{"formula": "β-trisilicon tetranitride", "sg": "P6_3/m", "case": "silicon self-interstitial (Si_{i}), charge +3, spin 1/2, about Cs symmetry, nucleus: Si with 4 N at 1.64 to 1.81 Å and 2 Si at 2.44 to 2.46 Å, part of the defect, 2.46 Å from the atom with the most spin", "xc": "DD-PBE0 on HSE06 geometries", "remark": "the isotropic part lacks core polarization", "Si-29 contact hyperfine constant [MHz]": -3.53, "²⁹Si anisotropic hyperfine parameter b (with A∥ = a + 2b) [MHz]": 0.23}